compound  case  functional  remark  NQCC C_Q for ¹⁷O [MHz]
amorphous InGaZnO4  O atom (bonded to 4 Zn; 2.61 Å from the defect) at interstitial H (charge -1; as H on metal; nearest metals Zn at 1.7 Å, Ga at 1.8 Å, Zn at 2.7 Å, Ga at 2.9 Å and Zn at 3.0 Å)  LAK on r2SCAN geometries  such values missed their lab check; a learned potential made the glass; usually not the lowest form at this charge  2.05